yttrium disilicide (Cmcm) by r2SCAN meta-GGA -> modulus of rigidity 57 GPa, E-modulus 141 GPa
Sc2OSe2 (C2/m) by r2SCAN meta-GGA -> average volume per atom 20 Å³/atom
(100) CuSe2O7 surface (C2/c) by r2SCAN+U+rVV10 -> surface energy γ 0.3 J/m^2
Ag4PbMg13In2Te20 (I-4) by r2SCANh -> theoretical E_g 1.0 eV
half-Heusler TiRuSb by r2SCAN meta-GGA -> heat of formation -0.5 eV/atom
Ta2HgC (P6_3/mmc) by r2SCAN+rVV10 -> heat of formation -0.4 eV/atom
ordered CuTe0.5S1.5 (Cc) by r2SCAN+rVV10 -> bulk modulus 59 GPa
ScW2Mo (P4/nmm) by r2SCAN meta-GGA -> modulus of rigidity 83 GPa, E-modulus 211 GPa
(211) PdSn2 surface (I4/mcm) by r2SCAN meta-GGA -> work function 4.4 eV
K5Cu10Mg2Sb4Se2F7 (I4/mmm) by r2SCAN meta-GGA -> bulk modulus 65 GPa
Y3Sc2Ge3 (P63/mcm) by r2SCAN meta-GGA -> heat of formation -0.9 eV/atom
(0001) In2Ti6N7 surface (P6_3/mmc) by r2SCAN meta-GGA -> surface energy γ 0.3 J/m^2